Calculated properties

Compound  Space group  Case  Functional  Result
hexagonal Co2Lu2I  P6_3/mmc, #194  -  r2SCAN  volume 22.3 Å³ per atom
cubic GaLiK2F6  Fm-3m, #225  -  r2SCAN  net moment 0.00 μB per atom
Ti2NbTl  P4/mmm  -  r2SCAN  density 8.81 g/cm³; energy above competing phases -12 meV/atom; cohesive energy 4.53 eV/atom; states at Fermi level 0.91 per eV per atom
tetragonal Pd2Ti3  I4/mmm, #139  -  r2SCAN  largest atomic moment 0.75 μB; magnetisation 0.00 T; size of the spin polarisation at Fermi level 0.00 %; lead of parallel spins over the best other order -6 meV per magnetic atom
triclinic V5Ti (001)  P-1, #2  -  r2SCAN  surface energy 2.42 J/m²
rhombohedral ScLa3O6 (21-34)  R-3, #148  -  r2SCAN  surface energy 0.95 J/m²
Fe3CoGa  Cm  (010) surface  r2SCAN  surface energy 2.07 J/m²
triclinic ThSe2Br2  P-1, #2  -  HSE06  calculated band gap 2.81 eV
tetragonal ZnNaAs  P4/nmm, #129  -  r²SCAN+rVV10  bulk modulus 46 GPa
rhombohedral W2CoLa2Sr2O12  R-3m, #166  -  r²SCAN+U  energy of formation -2.90 eV per atom
trigonal lithium hexafluoroplumbate (Li2PbF6)  P-31m, #162  -  HSE06  calculated least direct gap 5.46 eV
orthorhombic Zn2La3Ge2 (001)  Immm, #71  -  r2SCAN  surface energy 0.62 J/m²
Fe13Rh3  P4/mmm  (101) surface  r2SCAN  surface energy 2.43 J/m²
cubic V4InTe8  F-43m, #216  -  r²SCAN+rVV10  density 6.26 g/cm³; energy above competing phases 30 meV/atom; cohesive energy 3.78 eV/atom; states at Fermi level 0.07 per eV per atom
orthorhombic MgCaSrP2  Cmc2_1, #36  -  r2SCAN  bulk modulus 49 GPa
tetragonal Mn2BaGe2 (103)  I4/mmm, #139  -  r2SCAN  surface energy 0.78 J/m²